Simulation summary

At the a collision-limit estimate on r²SCAN-D4//PBE0-D3(BJ) level, the gas-phase reaction [Y(NEtMe)3]2 → 2 Y(NEtMe)3 (remark: not checked against measurements) shows a log10 k$_{∞}$ (s⁻¹), upper bound, 200 °C of -5.2, a log10 k$_{∞}$ (s⁻¹), upper bound, 300 °C of -0.8 and a log10 k$_{∞}$ (s⁻¹), upper bound, 400 °C of 2.3.

According to LDA, wurtzite GaN with 16.7% Mg and 16.7% Hf on the cation sublattice (film orientation (0001), +2% biaxial strain, Ga$_{32}$Mg$_{8}$Hf$_{8}$N$_{48}$ simulation cell, one quasi-random structure) (remark: not checked against measurements) has a k_t² of 19.1 %.

At the r²SCAN + dilute-defect thermodynamics level, a nickel vacancy defect (Vac$_{\mathrm{Ni}}$) in cubic NiAl [No. 221] (remark: this method missed its lab check on diffusion in compounds) shows an effective formation energy at 300 °C in the stoichiometric crystal of 0.68 eV, an E$_{f}$^eff (300 °C, 0.2 at.% excess Al) of 0.00 eV and an E$_{f}$^eff (300 °C, 0.2 at.% excess Ni) of 1.02 eV.

At the r²SCAN+rVV10//rev-vdW-DF2 level, ring fragment cyclo[C(CH$_{2}$CH$_{3}$)CH$_{2}$CH$_{2}$CH$_{2}$CH] adsorbed on the Si-terminated NiSi$_{2}$(111) facet (remark: the same calculation in rev-vdW-DF2 missed its lab check) shows an E$_{ads}$ (negative if bound) of -1.25 eV and an E$_{f}$ (vs. CH$_{4}$(g), H$_{2}$(g)) of 5.40 eV.

According to rev-vdW-DF2, the reaction HCHO* → HCO* + H* on Al-terminated θ-CuAl2(001) (remark: not checked against measurements) has a reaction energy with each species adsorbed separately of 0.67 eV.

At the RPBE level, hcp Ru (10-12)[1-210] symmetric tilt grain boundary containing Pd (one solute per 0.69 nm² of boundary area) (remark: only its sign in r2SCAN was checked against measurements) shows a change in Griffith work of interfacial separation per solute atom (Rice-Wang, negative if embrittling), solute at the energetically preferred site on either fracture surface of -0.98 eV.

According to RPBE//rev-vdW-DF2, OH* on Cl-precovered Mo(110), 8.9 Cl nm⁻² (cell cross-section 1.12 nm^2) (remark: the same calculation in rev-vdW-DF2 missed its lab check on clean surfaces; the layer rearranges into a higher form than its reference, and a lower one may exist) has an E$_{f}$ (vs. H$_{2}$O(g), H$_{2}$(g)) of 0.04 eV and a weakening of adsorption relative to the clean surface (positive if weaker) of 0.92 eV.

At the PBE0-D3(BJ)//ωB97X-D3(BJ) level, the reactant complex of the gas-phase reaction WCl5 + cyclo[CH2SiH2CH2SiH2] → W(CH2SiH2CH2SiH2Cl)Cl4 (doublet; second reactant: a molecular model of a carbosilane ring of two Si; surface modeled: a low-k organosilicate) (remark: not checked against measurements; strong spin-orbit coupling is left out) shows an enthalpy minus the summed enthalpies of the isolated reactants, all at 298 K of -38.0 kJ/mol.

According to HSE06 on r²SCAN geometries, an O atom (bonded to 1 In and 2 Ga; 3.30 Å from the defect) at an O vacancy (charge 0; the missing O was bonded to 2 In and 1 Ga; nearest metals Ga at 1.6 Å, In at 1.8 Å, In at 2.4 Å, Ga at 3.3 Å and Zn at 3.4 Å) in amorphous InGaZnO4 (cooled at 3 K/ps) (remark: such values missed their lab check; a learned potential made the glass) has an oxygen-17 quadrupolar coupling C_Q of 6.21 MHz.

At the HSE06 on r²SCAN geometries level, a Ga atom (bonded to 5 O; 3.59 Å from the defect) at an O vacancy (charge 0; the missing O was bonded to 2 In and 1 Ga; nearest metals Ga at 1.4 Å, In at 1.8 Å, In at 2.3 Å, Zn at 2.7 Å and Zn at 3.4 Å) in amorphous indium gallium zinc oxide with an atomic ratio of In:Ga:Zn = 4:2:3 (remark: such values missed their lab check; a learned potential made the glass) shows a ⁷¹Ga quadrupole coupling C_Q (eQV_zz/h) of 9.3 MHz.

According to RPBE at r²SCAN's lattice, a carbon–vacancy defect pair (C$_{\mathrm{N}}$–Vac$_{\mathrm{N}}$) in β-Si$_{3}$N$_{4}$ (charge +2, C1 but nearly Cs symmetry, local vibrational mode: the only one, mainly a stretch of Si-C) (remark: the structure may be metastable in r2SCAN) has a harmonic wavenumber of 1191 cm-1.

According to rev-vdW-DF2, the reaction TaN* → Ta* + N* on N-terminated ε-TaN(10-11) (remark: this method puts whole depositions too far uphill) has a reaction energy with each species adsorbed separately of 1.29 eV.

At the transition-state theory on ωB97M-V//r²SCAN+rVV10 level, the reaction O-H* + AlMe3 → O-AlMe2* + CH4 (AlMe3 = trimethylaluminium) at a full inhibitor layer of acetic acid (bound by AcOH + OH* → C2H3O2* + H2O; 3.4 per nm²), less one molecule per cell, on non-crystalline SiO$_{2}$ with 4.1 surface OH groups per square nanometer (1.45 nm² periodic slab, gas held at 10 Pa) (remark: not checked against measurements; one patch of a glass that a learned potential made; the slab has a lower form; with estimated vibrations) shows an Arrhenius activation energy at 250 °C, relative to the adsorbed state of 0.78 eV, a log10(k/s⁻¹) from the adsorbed state at 250 °C of 5.6, a log10 of the reverse rate constant in s⁻¹ at 250 °C of -6.3, an E$_{a}$,des of the gaseous product at 250 °C (Arrhenius) of 0.04 eV, a log10 of the desorption rate constant of the gaseous product in s⁻¹ at 250 °C of 12.5 and a lg of the reactive collision probability at the surface at 250 °C of -2.5.

At the CCSD(T)//ωB97X-D3(BJ) level, the gas-phase ion-pair formation e⁻ + BH2(NHMe) → BH(NHMe)⁺ + H⁻ + e⁻ (remark: not checked against measurements) shows a 0 K thermochemical limit for the reaction of 10.43 eV.

At the r²SCAN+rVV10//rev-vdW-DF2 level, the surface reaction Ir(CH$_{3}$CH(CH$_{2}$)CH$_{3}$)(CO)$_{3}$(ads) → Ir(CO)$_{3}$(ads) + CH$_{3}$CH(CH$_{2}$)CH$_{3}$(ads) on IrAl(110) with mixed Al/Ir termination (remark: the same calculation in rev-vdW-DF2 missed its lab check; a lower path, on which other bonds change too, may exist) shows an energy barrier for the surface reaction from the adsorbed initial state of 1.48 eV.

According to transition-state theory on optB88-vdW//r²SCAN+rVV10, HfCl4 adsorbed on a full inhibitor layer of hexanethiol (bound by HexSH → C6H13S* + ½ H2; 6.1 per nm²), less one molecule per cell, on Cu (111), bare (simulation cell cross-section 1.48 nm²) (remark: not checked against measurements; with estimated vibrations) has an Arrhenius activation energy of molecular desorption at 250 °C of 0.54 eV, a 150 °C rate constant for desorption as the intact molecule, as log10(k/s⁻¹) of 10.0, a 250 °C rate constant for desorption as the intact molecule, as log10(k/s⁻¹) of 11.3 and a 350 °C rate constant for desorption as the intact molecule, as log10(k/s⁻¹) of 12.1.